| formula | space group | case | functional | remark | energy relative to the most stable terrace site [eV] |
|---|---|---|---|---|---|
| Cu | Fm-3m | adsorbed atomic B on the (111) surface, unreconstructed, with the A step (close-packed, with a square microfacet), on the vicinal (557) surface with terraces 12.4 Å wide, one B per 7.6 Å of step, with B in the terrace's middle, in an hcp hollow, bonded to 3 Cu of the terrace | GGA-PBEsol | not checked against measurements | 0.01 |
| Al | Fm-3m, no. 225 | O atom adsorption on the (111) surface, O adsorbed in a threefold fcc hollow at the close-packed B step (triangular microfacet), coordinated to 2 edge and 1 terrace Al, one adsorbate every 8.5 Å along the step, unreconstructed stepped (332) with 13.1 Å wide terraces | RPBE on rescaled PBEsol geometries | not checked against measurements | 0.02 |
| Ru | P63/mmc | adsorbed atomic I on the (0001) surface, unreconstructed, with the A step (close-packed, with a square microfacet), on the vicinal (01-19) surface with terraces 10.5 Å wide on average, between A and B steps in turn, one I per 8.1 Å of step, with I in the terrace's middle, in an hcp hollow, bonded to 3 Ru of the terrace | RPBE on rescaled PBEsol geometries | not checked against measurements | 0.07 |